Within PBE, NiPt4Ge5 in P3m1, No. 156 is found to have a DOS near E_F (about ±0.2 eV) of 0.451 states/eV per atom.

Within LDA, a nanosheet of VPBr is found to have a DOS near E_F (about ±0.2 eV) of 1.031 states/eV per atom.

Within r2SCAN, WTi in R3, No. 146 is found to have a DOS near E_F (about ±0.2 eV) of 0.756 states/eV per atom.

MoWN2 in P-3m1 (-1.2% uniaxial strain along [0001]) was studied in PBE, where its DOS near E_F (about ±0.2 eV) equals 0.439 states/eV per atom, its Fermi velocity averaged over the Fermi surface equals 7.266 10⁵ m/s, its total energy per atom referenced to zero strain equals 2.866 meV per atom and its longitudinal stress in uniaxial tension (+) or compression (−) equals -7.302 GPa.